Calculated properties

| formula | symmetry | theory | remark | single-crystal elastic constant C11 [GPa] | single-crystal elastic constant C12 [GPa] | single-crystal elastic constant C13 [GPa] | single-crystal elastic constant C33 [GPa] | single-crystal elastic constant C44 [GPa] | single-crystal elastic constant C66 [GPa] |
|---|---|---|---|---|---|---|---|---|---|
| W<sub>5</sub>B<sub>21</sub> | #176 | r2SCAN+rVV10 | in the model cell's axes, which needn't be the real crystal's | 645 | 111 | 149 | 563 | 274 | 267 |
| inverse spinel MgFe<sub>2</sub>O<sub>4</sub> | #74 | AM05 | in the model cell's axes, which needn't be the real crystal's | 239 | 104 | 100 | 226 | 88.6 | 53.8 |
| α-As<sub>2</sub>Te<sub>3</sub> | - | B3LYP | it relaxed far from the starting structure; from a calculation that gave no moduli | 0.1 | 0.1 | -0.1 | 3.7 | 1.1 | -0.4 |
| tetragonal NaBH<sub>4</sub> | #137 | GGA-PBEsol | in the model cell's axes, which needn't be the real crystal's | 42.6 | 8.5 | 11.8 | 45.5 | 9.4 | 9.0 |